Computed values

Na2TeF6 (P-31m, trigonal), P-31m atomic arrangement with 33% mixed pairs by DSH (remark: doubtful: the k-mesh, or the interpolation on it, may be too coarse) -> energy at which optical absorption first reaches 10 per micrometre 5.910 eV, reflectance (589 nm) 6.383 %, refractive index at 589 nm 1.676, refractive index at 193 nm 1.998, extinction coefficient κ (λ = 193 nm) 1.317
AlScGa4Y2N8 (Amm2, orthorhombic), [001] axis strained uniaxially by -2% by HSE06 -> energy at which optical absorption first reaches 10 per micrometre 4.236 eV, reflectance (589 nm) 16.71 %, refractive index at 589 nm 2.383, extinction coefficient κ (λ = 589 nm) 0.000, refractive index at 193 nm 2.755, extinction coefficient κ (λ = 193 nm) 1.552
CdCa2O2I2 (C2/m, monoclinic) by HSE06 -> energy at which optical absorption first reaches 10 per micrometre 4.661 eV, reflectance (589 nm) 12.81 %, refractive index at 589 nm 2.115, extinction coefficient κ (λ = 589 nm) 0.000, refractive index at 193 nm 2.719, extinction coefficient κ (λ = 193 nm) 1.104
AlGa3In4As8 (P-4m2, tetragonal) by PBEsol -> energy at which optical absorption first reaches 10 per micrometre 1.567 eV, extinction coefficient κ (λ = 193 nm) 2.544
GeAsS3 (C2/m, monoclinic), at the lattice parameters of SiAsS3 by rev-vdW-DF2 -> energy at which optical absorption first reaches 10 per micrometre 1.915 eV, reflectance (589 nm) 41.65 %, refractive index at 589 nm 4.464, refractive index at 193 nm 1.530, extinction coefficient κ (λ = 193 nm) 1.750; vs measured: GeAsS3 (amorphous): refractive index 2.28 (at 632.8 nm, after light exposure, film under 100 nm thick, ellipsometry)
C2H3AgClN (P2_1/m, monoclinic) by r2SCAN+D3(BJ) -> energy at which optical absorption first reaches 10 per micrometre 3.994 eV, reflectance (589 nm) 9.834 %, refractive index at 589 nm 1.914, extinction coefficient κ (λ = 589 nm) 0.000, refractive index at 193 nm 1.948, extinction coefficient κ (λ = 193 nm) 0.672
2H-WSe2 (P6_3/mmc, hexagonal), shear strain of +3.38% between the [1-100] and [11-20] directions by DD-RSH-CAM -> energy at which optical absorption first reaches 10 per micrometre 2.095 eV, reflectance (589 nm) 38.70 %, refractive index at 589 nm 4.232, extinction coefficient κ (λ = 589 nm) 0.492, refractive index at 193 nm 2.286, extinction coefficient κ (λ = 193 nm) 2.683; vs measured: unstrained WSe2 (P63/mmc): refractive index 4.5 (at 589 nm, only one index listed)
SiO2 (P6322), -2.4% uniaxial strain along [11-20] by DSH -> energy at which optical absorption first reaches 10 per micrometre 12.63 eV, reflectance (589 nm) 2.358 %, refractive index at 589 nm 1.363, extinction coefficient κ (λ = 589 nm) 0.000, refractive index at 193 nm 1.402, extinction coefficient κ (λ = 193 nm) 0.000; vs measured: unstrained SiO2 (tridymite): refractive index 1.47 (at 589 nm)
WCaO4 (I4_1/a, tetragonal), shear strain of +6.75% between the [110] and [001] directions by r2SCAN -> energy at which optical absorption first reaches 10 per micrometre 4.895 eV, reflectance (589 nm) 12.97 %, refractive index at 589 nm 2.126, extinction coefficient κ (λ = 589 nm) 0.000, refractive index at 193 nm 2.042, extinction coefficient κ (λ = 193 nm) 0.785; vs measured: unstrained WCaO4 (tetragonal, I41/a): refractive index 1.92 (anisotropic)
InNa5F8 (R-3m, rhombohedral), initial space group R-3m by sX-LDA -> energy at which optical absorption first reaches 10 per micrometre 8.678 eV, reflectance (589 nm) 1.737 %, refractive index at 589 nm 1.304, extinction coefficient κ (λ = 589 nm) 0.000, refractive index at 193 nm 1.392, extinction coefficient κ (λ = 193 nm) 0.000
MgB2GeO6 (R-3), at 2 GPa by HSE06 -> energy at which optical absorption first reaches 10 per micrometre 8.043 eV, reflectance (589 nm) 6.717 %, refractive index at 589 nm 1.700, extinction coefficient κ (λ = 589 nm) 0.000, refractive index at 193 nm 1.882, extinction coefficient κ (λ = 193 nm) 0.000
AlAsSiS (P3m1, trigonal), -0.5% equibiaxial strain in (0001) by r2SCAN+D3(BJ) -> energy at which optical absorption first reaches 10 per micrometre 2.921 eV, reflectance (589 nm) 26.60 %, refractive index at 589 nm 3.130, extinction coefficient κ (λ = 589 nm) 0.000, refractive index at 193 nm 2.543, extinction coefficient κ (λ = 193 nm) 2.188
GaNaSbH (P6_3mc, hexagonal) by r2SCAN -> energy at which optical absorption first reaches 10 per micrometre 2.419 eV, reflectance (589 nm) 30.58 %, refractive index at 589 nm 3.416, extinction coefficient κ (λ = 589 nm) 0.427, refractive index at 193 nm 1.291, extinction coefficient κ (λ = 193 nm) 2.361
Sr2Ca2AsBiO (I4mm) by PBE0-1/3 -> energy at which optical absorption first reaches 10 per micrometre 3.692 eV, reflectance (589 nm) 19.93 %, refractive index at 589 nm 2.612, extinction coefficient κ (λ = 589 nm) 0.000, refractive index at 193 nm 2.117, extinction coefficient κ (λ = 193 nm) 1.934
SnSrO3 (Imma, orthorhombic), +2% equibiaxial strain in (100) by RS-DDH -> energy at which optical absorption first reaches 10 per micrometre 4.560 eV, reflectance (589 nm) 9.800 %, refractive index at 589 nm 1.911, extinction coefficient κ (λ = 589 nm) 0.000, refractive index at 193 nm 2.064, extinction coefficient κ (λ = 193 nm) 0.291
CuYO3 (Pbcm, orthorhombic) by HSE06 (remark: doubtful: the result may have an error that comes from the set-up or the analysis) -> energy at which optical absorption first reaches 10 per micrometre 2.969 eV, reflectance (589 nm) 20.18 %, refractive index at 589 nm 2.631, refractive index at 193 nm 1.544, extinction coefficient κ (λ = 193 nm) 0.507